Q: What does PBEsol give for a (110)-oriented Fe₆Co surface (space group I4/mmm) (7.9 Å slab)?
A: The electronic density of states near the Fermi level (within about 0.2 eV) is 1.032 states/eV per atom, the spin polarisation in the vicinity of the Fermi level is -0.41 % and the largest local spin magnetic moment μ_spin is 2.734 μ_B.

Q: What does HSE06 give for the (100) surface of Pd3Cu7 (space group C2/m) (6.4 Å film) (remark: doubtful)?
A: The electronic density of states near the Fermi level (within about 0.2 eV) is 0.210 states/eV per atom.

Task: estimate the AM05 result for a (0001)-oriented Y₂Pt₆Si surface (space group R3̄m) (5.8 Å slab).
Answer: electronic density of states near the Fermi level (within about 0.2 eV) 0.540 states/eV per atom

Q: What does MS1 give for SrN (space group C2/m)?
A: The electronic density of states near the Fermi level (within about 0.2 eV) is 0.476 states/eV per atom.

Task: estimate the r²SCAN+SOC result for an ultrathin sheet of PtPdSe₄ (space group C2/m) (2 layers thick).
Answer: electronic density of states near the Fermi level (within about 0.2 eV) 0.216 states/eV per atom

Task: estimate the PBEsol result for a (101)-oriented Zr₄NiCu surface (space group P4/mcc) (8.0 Å slab).
Answer: electronic density of states near the Fermi level (within about 0.2 eV) 1.235 states/eV per atom

Q: What does PBEsol give for a (100)-oriented slab of PdZrSb₂ (roughly 8 angstroms thick, using the ordered phase's crystallographic axes)?
A: The electronic density of states near the Fermi level (within about 0.2 eV) is 0.690 states/eV per atom.

Q: What does PBEsol give for C54 TiSi₂?
A: The electronic density of states near the Fermi level (within about 0.2 eV) is 0.366 states/eV per atom.

Q: What does r²SCAN+D3(BJ)+SOC give for WPt₃ (space group P6₃/mmc)?
A: The electronic density of states near the Fermi level (within about 0.2 eV) is 0.553 states/eV per atom.

Task: estimate the GAM result for a (110)-oriented Sc₄PdIn₃ surface (space group P4/mmm) (11.6 Å slab).
Answer: electronic density of states near the Fermi level (within about 0.2 eV) 0.948 states/eV per atom

Q: What does HSE06 give for a (110)-oriented CuAuSn surface (space group F4̄3m) (10.7 Å slab) (remark: doubtful)?
A: The electronic density of states near the Fermi level (within about 0.2 eV) is 0.331 states/eV per atom.

Task: estimate the PBEsol result for a (010)-oriented Sc₂MnRh₃ surface (space group Cmmm) (13.1 Å slab).
Answer: electronic density of states near the Fermi level (within about 0.2 eV) 0.578 states/eV per atom, spin polarisation in the vicinity of the Fermi level 12.14 % and largest local spin magnetic moment μ_spin 3.574 μ_B

Task: estimate the BLYP result for Pd₃AuZn (space group C2/c).
Answer: electronic density of states near the Fermi level (within about 0.2 eV) 0.410 states/eV per atom

Task: estimate the PBEsol result for ordered Ge₂.₅Si₁.₅C (space group Imm2).
Answer: electronic density of states near the Fermi level (within about 0.2 eV) 0.114 states/eV per atom

Q: What does HISS give for the (010) surface of Ag5In2Sn2 (space group P-1) (20.3 Å film)?
A: The electronic density of states near the Fermi level (within about 0.2 eV) is 0.307 states/eV per atom.

Task: estimate the LDA result for a (110)-oriented Pt₅Al surface (space group P4/mmm) (3.9 Å slab).
Answer: electronic density of states near the Fermi level (within about 0.2 eV) 1.246 states/eV per atom

Q: What does HSEsol give for a (100)-oriented La₈Al₂Ge surface (space group C2/m) (8.8 Å slab)?
A: The electronic density of states near the Fermi level (within about 0.2 eV) is 0.785 states/eV per atom.

Task: estimate the PBEsol result for the (11-20) surface of LaRu (space group P63/mmc) (7.3 Å film).
Answer: electronic density of states near the Fermi level (within about 0.2 eV) 0.728 states/eV per atom

Q: What does r2SCAN give for a (010)-oriented IrIn surface (space group C2/m) (6.7 Å slab)?
A: The electronic density of states near the Fermi level (within about 0.2 eV) is 0.702 states/eV per atom.

Q: What does HSE06 give for Zr₃NbN₄ (space group R3̄m)?
A: The electronic density of states near the Fermi level (within about 0.2 eV) is 0.293 states/eV per atom.

Task: estimate the PBEsol result for the (110) surface of TaNb2Al (space group P4/mmm) (4.8 Å film).
Answer: electronic density of states near the Fermi level (within about 0.2 eV) 1.301 states/eV per atom

Q: What does r2SCAN give for the (10-10) surface of Zr6SiSb2 (space group P-62m) (13.0 Å film)?
A: The electronic density of states near the Fermi level (within about 0.2 eV) is 0.755 states/eV per atom.

Q: What does r2SCAN give for a (101̄0)-oriented Hf₃Zr₃GaBi₂ surface (space group P6̄2m) (13.2 Å slab)?
A: The electronic density of states near the Fermi level (within about 0.2 eV) is 0.909 states/eV per atom.

Q: What does r2SCAN give for a (101̄0)-oriented slab of Pd₂Te₃ (thickness: approx. 11 Å) (remark: doubtful)?
A: The electronic density of states near the Fermi level (within about 0.2 eV) is 0.295 states/eV per atom.